Calculated properties

CuNb3O8 in P21/c, Fe on Nb's site, site 4e at 0.25 0.75 0.42, in the growth that favours it most | r²SCAN with HSE06 band edges (remark: further charges may be stable) | defect formation energy of the -2 charge state for E_F at the valence band edge: 1.09 eV | defect formation energy of the -3 charge state for E_F at the valence band edge: 2.40 eV
orthorhombic BaSiN₂ in Cmce, cerium dopant on a barium site (Ce_Ba), under the most favorable growth conditions for the defect | r²SCAN with HSE06 band edges | defect formation energy of the +1 charge state for E_F at the valence band edge: -1.36 eV
tetragonal Zn₂OS in I4̄2d, sulfur on the zinc site (S_Zn), under the most favorable growth conditions for the defect | r²SCAN with HSE06 band edges (remark: further charges may be stable) | defect formation energy of the +2 charge state for E_F at the valence band edge: 1.14 eV
rock salt BaO in Fm3̄m, nitrogen dopant on an oxygen site (N_O), under the most favorable growth conditions for the defect | r²SCAN with HSE06 band edges | defect formation energy of the +3 charge state for E_F at the valence band edge: -2.36 eV | defect formation energy of the +2 charge state for E_F at the valence band edge: -1.01 eV